Formula	Space group	Theory	Remark	Energy of mixing ΔE_mix (reference states: Zr6FeSn2 and Hf6FeSn2, both in space group P-62m) [meV atom⁻¹]
Hf3Zr3FeSn2	P-62m, no. 189	vdW-DF3-opt1	doubtful: it includes the strain energy of another functional's geometry	34.11